Simulation summary

With harmonic transition-state theory on optB88-vdW//rev-vdW-DF2, we obtain for the reaction CH3C(O)NCH* → CH3C(O)NC* + H* on Ru(10-15) (remark: the same calculation in rev-vdW-DF2 missed its lab check on barriers) a 200 °C forward rate constant, log10(k/s⁻¹) of 9.3, a 300 °C forward rate constant, log10(k/s⁻¹) of 10.1, a 400 °C forward rate constant, log10(k/s⁻¹) of 10.6 and a log₁₀(k_−1/s⁻¹), reverse step, per site with θ = 1 for each reacting adsorbate, T = 300 °C of 5.7. With harmonic transition-state theory on r²SCAN+rVV10//rev-vdW-DF2, we obtain for the elementary step SiH* → H* + Si* on Br/Mo(110) (Br precoverage 6.2 nm⁻²) (periodic surface cell of 1.12 square nanometres) (remark: the same calculation in rev-vdW-DF2 missed its lab check on clean surfaces' barriers) a 200 °C forward rate constant, log10(k/s⁻¹) of 7.8, a 300 °C forward rate constant, log10(k/s⁻¹) of 8.8, a 400 °C forward rate constant, log10(k/s⁻¹) of 9.5 and a log₁₀(k_−1/s⁻¹), reverse step, per site with θ = 1 for each reacting adsorbate, T = 300 °C of 7.8.